Simulation summary

GaAlSb2(11-20) slab (R3m) by r2SCAN meta-GGA → valence band maximum below the vacuum level 4.88 eV
Tl3BSe3(011) slab (P21/m) by r2SCAN meta-GGA → valence band maximum below the vacuum level 4.77 eV
AgGePS(010) slab (Pca21) by r2SCAN meta-GGA → valence band maximum below the vacuum level 5.50 eV
Cs2Ga2Sb2O7(0001) slab (P-3m1) by r2SCAN meta-GGA → valence band maximum below the vacuum level 4.15 eV